First-principles data

| Compound | Space group | Case | Functional | Remark | Result |
|---|---|---|---|---|---|
| Be3ZnRbF9 | P-6c2, #188 | substitutional O impurity at the F site, site 6k at 0.42 0.28 0.25 | r²SCAN with HSE06 band edges | - | emission width at 300 K (electron capture at charge 0) 0.98 eV |
| AgCd2AlS4 | I-42m | Fe on Al's site | r²SCAN with HSE06 band edges | - | emission width at 300 K (hole capture at charge -1) 0.28 eV |
| Ba2OSe | Pmn21, #31 | O vacancy | r²SCAN+rVV10 with HSE06 band edges | further charges may be stable | emission width at 300 K (electron capture at charge +2) 0.40 eV |
| post-titanite CaGe2O5 | - | substitutional Co impurity at the Ge site, site 4e at 0 0 0.25 | r²SCAN with HSE06 band edges | - | emission width at 300 K (hole capture at charge -1) 0.56 eV |